Calculated properties

Q: What does r2SCAN+rVV10 give for a (010) slab of ordered MgTe₀.₇₅S₀.₂₅ in Pmn2₁?
A: The E_surf is 0.47 J m⁻².

Q: What does r2SCAN give for Al₂GeTe in I4̄2d (remark: no self-trapped carrier was found)?
A: The self-trapped hole (STH) binding energy is 0.00 eV.

Q: What does r2SCAN+rVV10 give for Ce₂CuGe₃ in P6̄m2?
A: The D_calc is 7.21 g/cm3, the decomposition energy ΔEd (compound minus competing phases) is 58 meV per atom, the cohesive energy of the solid is 4.85 eV atom⁻¹ and the density of states at the Fermi energy is 0.79 per eV per atom.

Q: What does r2SCAN give for Ag₂P₃ in C2/m?
A: The magnetic moment per atom is 0.00 μ_B/atom.

Task: estimate the r2SCAN result for a (112̄0) slab of V₃Ru₄Si in R3̄m.
Answer: Ead of H using r²SCAN -0.94 eV, CO adsorption energy (r2SCAN) -2.466 eV and atomic hydrogen adsorption energy minus CO adsorption energy from the r²SCAN meta-GGA 1.53 eV

Task: estimate the r2SCAN result for Zr₂₆TiO₅₄ in Fm3̄m (without spin polarization).
Answer: formation energy per atom -3.67 eV atom⁻¹

Q: What does r2SCAN give for ScIr₂O₆ in P3̄1m?
A: The volume per atom is 11.3 Å³/atom.

Task: estimate the r2SCAN result for DyBi₂O₄Cl in P4/mmm.
Answer: incompressibility 78 GPa